First-principles data

When the gas-phase silylation TaF5 + SiH2Cl2 → Ta(SiHCl2)F4 + HF is calculated with transition-state theory with Eckart tunneling on PW6B95-D3(BJ)//ωB97X-D3(BJ) (remark: not checked against measurements), the log₁₀[k_∞(100 °C)/(cm³ molec⁻¹ s⁻¹)] is -38.0, the log₁₀[k_∞(200 °C)/(cm³ molec⁻¹ s⁻¹)] is -33.0, the log₁₀[k_∞(300 °C)/(cm³ molec⁻¹ s⁻¹)] is -29.7 and the log₁₀[k_∞(400 °C)/(cm³ molec⁻¹ s⁻¹)] is -27.4.
When the reaction Ir(acac)(CO)2(g) + 12 N2O(g) → Ir(s) + 7 CO2(g) + 3/2 H2(g) + 12 N2(g) + 2 H2O(g) (acac: acetylacetonate) is calculated with rev-vdW-DF2 (remark: this method missed its lab check, putting depositions too far uphill), the reaction energy (electronic) is -28.28 eV, the reaction free energy at 200 °C with each gas at 1 bar is -35.48 eV, the reaction free energy at 300 °C with each gas at 1 bar is -36.80 eV and the reaction free energy at 400 °C with each gas at 1 bar is -38.15 eV.
We ran harmonic transition-state theory on RPBE//rev-vdW-DF2 on MoOF(ads) → MoO(ads) + F(ads) on the Mo(111) surface and found that its log10 k_fwd (s⁻¹) at 200 °C is 11.4, its log10 k_fwd (s⁻¹) at 300 °C is 11.7, its log10 k_fwd (s⁻¹) at 400 °C is 11.9 and its base-10 logarithm of the per-site reverse rate constant in s⁻¹ at 300 °C and unit coverages is 10.8.
We ran r2SCAN+rVV10 on rock salt ZnO with Li on 4.17% of the cation sites and Ga on 4.17% of the cation sites (stress-free, one quasi-random Zn44Li2Ga2O48 cell) and found that its mean Zn charge state from Bader partitioning, positive for electron loss is 1.34 e, its mean Ga charge state from Bader partitioning, positive for electron loss is 1.97 e, its mean Li charge state from Bader partitioning, positive for electron loss is 0.90 e and its mean O charge state from Bader partitioning, positive for electron loss is -1.34 e.
When a pair of neutral He and Pd atoms in vacuum (lowest electronic state found, relative to the separated-atom limit) is calculated with scalar-relativistic PBE0 (remark: not checked against measurements), the V(r = 0.7 Å) is 65.23 eV, the V(r = 0.8 Å) is 39.00 eV, the V(r = 0.9 Å) is 23.56 eV, the V(r = 1 Å) is 14.19 eV, the V(r = 1.1 Å) is 8.444 eV and the V(r = 1.2 Å) is 4.949 eV.
When an ordered monolayer of the thiol C4H10S (R-SH → RS* + H*, R = butyl, H* on a surface anion) on bare wurtzite ZnO(10-10) (surface density 4.47 molecules per nm², 3 in each cell) is calculated with BEEF-vdW on rev-vdW-DF2 geometries (remark: this kind of calculation missed its lab check; such changes were mostly too negative), the WF shift vs. uncoated substrate (flat-band vacuum-level step) is -0.58 eV.
We ran hybrid DFT (HSE06) on an indium vacancy in GaInO4Zn (No. 10) (Ga and Zn ordered in rows, charge -2, spin 1/2, on the In site with 6 O at a mean 2.19 Å, about Cs symmetry, nucleus: Zn with 5 O at 1.96 to 2.21 Å, 2.02 Å from the atom with the most spin) and found that its quadrupole coupling constant of ⁶⁷Zn is -7.96 MHz, its asymmetry parameter η is 0.43, its net unpaired spin inside the atomic Voronoi polyhedron is 0.006 electrons, its s contribution to the site's PAW-sphere spin magnetisation is -0.004 electrons, its p-projected spin magnetization within the atom's PAW sphere is -0.005 electrons and its d contribution to the site's PAW-sphere spin magnetisation is 0.014 electrons.
We ran DFT (r2SCAN) on Ag replacing Ru at the I_2 fault, (0001) plane, in Ru (No. 194) and found that its Bader charge of Ag at the site nearest the fault plane is -0.11 e, its nearest-neighbor distance of Ag on the site nearest the fault plane is 2.731 angstrom, its QTAIM charge of Ag at a site remote from the fault is -0.12 e, its nearest-neighbor distance of Ag far from the fault is 2.7 angstrom and its relaxation volume Ω_rel in the bulk-like region distant from the fault is 3.1 Å³.
When bismuth replacing aluminum in sapphire (Al2O3) (charge -2, atom: Al with 6 O at 1.89 to 2.18 Å, 2.8 Å from the defect) is calculated with r2SCAN ΔSCF (remark: such values missed their lab check, which had only other elements; less sure, as charge may have moved towards the hole), the E_B(Al 2p) − E_B(Al 2p, perfect crystal) is -1.07 eV and the final-state contribution to the Al 2p core-level shift relative to the perfect crystal is -0.61 eV.
We ran r2SCAN ΔSCF on HSE06 geometries on an O atom (bonded to 3 Si at 1.71 to 1.81 Å; 1.7 Å from the defect's centre; 2.8 Å into the amorphous SiO2 from the interface) at a Si dangling bond (backed by three O) (charge +1; 3.4 Å into the amorphous SiO2 from the interface) in a stack of model 4 of the SiO2/Si(001) interface (remark: atoms' shifts narrowly missed their lab check; one small model of the interface) and found that its ΔE_B(O 1s) relative to the same atom in the defect-free system is 3.02 eV.
When the gas-phase ion-pair formation e⁻ + SnCl4(NMe3) → SnCl3(NMe3)⁺ + Cl⁻ + e⁻ is calculated with ωB97M-V//ωB97X-D3(BJ) (remark: not checked against measurements), the 0 K thermochemical limit for the reaction is 6.29 eV.
When a C atom (bonded to 3 H and Al; C-Al 1.98 Å) of intact adsorbed AlMe2Cl on hydroxylated m-HfO2(-111) with terminal and bridging OH coverages of 2.3 and 2.3 nm⁻² (surface concentration Γ = 0.76 nm⁻²) is calculated with r2SCAN+rVV10, the shortest C-H bond distance is 1.09 angstrom, the longest C–H bond length is 1.10 angstrom and the Δz above the uppermost heavy atom of the adsorbate-free surface is 1.1 angstrom.
When the gas-phase reaction SiMe(NMe2)3 + HF → SiF(NMe2)3 + CH4 is calculated with r2SCAN-D4//PBE0-D3(BJ), the enthalpy change of the reaction at 298 K is -172.5 kJ/mol.
When a C atom (bonded to H and 2 C, and to Si of the surface) of intact adsorbed acetylacetone (enol) on CoSi2(111) (bare, Si-Co-Si termination) (surface concentration Γ = 0.91 nm⁻²) is calculated with RPBE ΔSCF on r2SCAN+rVV10 geometries (remark: not checked against measurements), the core-level C 1s binding-energy shift (relative to C bonded to H and 2 C in gaseous Hacac, after adding the adsorbate-free surface's work function) is -0.54 eV.
We ran rev-vdW-DF2 on the CH2CHCHCH2O adsorbate on Rh(111) and found that its net charge of the adsorbed species by Bader analysis is -0.52 e, its ΔΦ_ads at an area of 1.01 nm² per adsorbate is -0.84 eV and its highest harmonic vibrational frequency of the adsorbate is 3047 1/cm.
We ran RPBE on ordered Se-for-Si substitution (1 per 16 Si sites) in Si (No. 227) (neutral Si15Se supercell, space group F-43m, (111)[11-2] shear, all other stress components relaxed) and found that its τ_true(γ = 1.4%) is 0.46 GPa, its τ_true(γ = 3.5%) is 1.09 GPa, its τ_true(γ = 7%) is 1.92 GPa, its τ_true(γ = 10.5%) is 2.64 GPa, its τ_true(γ = 14%) is 3.41 GPa and its τ_true(γ = 17.5%) is 4.12 GPa.